DFT results

PBEsol run on Hf2ZrTiO8 [Imm2] finished: polycrystalline shear modulus in the Voigt-Reuss-Hill approximation = 101.8 GPa, Young's modulus (Voigt–Reuss–Hill average) = 264.8 GPa, Hill-averaged Poisson ratio = 0.301, vL (polycrystal) = 7.029 km s⁻¹, vt (polycrystal) = 3.751 km s⁻¹
evGW0@r2SCAN run on Ba2BeN2 [I4/mmm] finished: calculated Eg^dir = 1.745 eV
PBEsol run on RbHSe [P2_1/m] (remark: without LO-TO splitting) finished: highest phonon wavenumber at q = 0 (without LO–TO splitting) = 2282 cm⁻¹
WC run on CsICl2 [P6_3/mmc] finished: calculated electronic band gap = 2.2 eV
HSE06 run on Nb2InC MAX phase [P63/mmc] finished: formation energy from the elements = -0.6 eV atom⁻¹
PBEsol+D3(BJ) run on HgB2C8N8 [P-3m1] (remark: doubtful) finished: hole conductivity effective mass (directional harmonic mean) = 4.311 m₀
HSE06 run on HgCdMg2S3Se [Pm] (remark: without LO-TO splitting) finished: highest phonon wavenumber at q = 0 (without LO–TO splitting) = 339 cm⁻¹
HSE06 run on Zn2BeMgTe4 [R3m], -1.6% equibiaxial strain in (10-10) finished: min. optical phonon freq. at Γ (imag. as negative) = 32.62 cm⁻¹